Computed values

Within DFT-PBEsol, Fe$_{2}$Co$_{3}$Ni$_{3}$ [P4mm] is found to have a V/N of 10.6 Å3/atom.
OsFeNi$_{6}$ [C2/m] was studied in DFT-PBE, where its lattice parameter a equals 8.049 angstrom, its cell length b equals 3.554 angstrom, its unit cell dimension c equals 7.118 angstrom, its crystal density equals 10.88 g cm⁻³, its mean nearest-neighbour distance equals 2.511 angstrom and its conventional unit-cell parameter β equals 116.3 °.
Within DFT-PBE, Zn5MnSe2Te4 [Cm] is found to have a crystal density of 5.235 g cm⁻³, a mean nearest-neighbour distance of 2.562 angstrom, a lattice parameter a of 7.396 angstrom, a cell length b of 12.80 angstrom, a unit cell dimension c of 7.038 angstrom and a conventional unit-cell parameter β of 90.15 °.
Within optB88-vdW, Mo3ReS8 [Pmm2] (remark: doubtful: it includes the strain energy of another functional's geometry) is found to have a formation energy per atom of -0.95 eV/atom.
When In2S3 (γ, P-3m1) is measured, the refractive index is 3.06 (300 K, As-doped). When unstrained In2S3 (I41/amd) is measured, the electronic permittivity is 6.5. In$_{2}$S$_{3}$ [R$\bar{3}$m] (at the lattice parameters of Sb$_{2}$S$_{3}$) was studied in PBE+D3(BJ) (remark: doubtful), where its average high-frequency dielectric constant equals 8.225 and its static refractive index n(0) averaged over directions equals 2.868.
Within PBE+D3(BJ), ReSTe [P$\bar{6}$m2] is found to have a density of states at the Fermi energy of 0.780 states/eV per atom, a spin polarization near E$_{F}$ of 13.43 % and a largest local spin magnetic moment μ$_{spin}$ of 0.354 Bohr magnetons.
InAuO [P4/mmm] was studied in WC (remark: doubtful: it relaxed to a cell whose proportions differ from the given one's by over 8%), where its formation energy per atom equals -0.03 eV/atom.
Within DFT-r2SCAN, La$_{2}$ScAlO$_{6}$ [P4/mmm] (P = 8 GPa) is found to have a hole effective mass (harmonic mean over directions) of 0.750 m₀.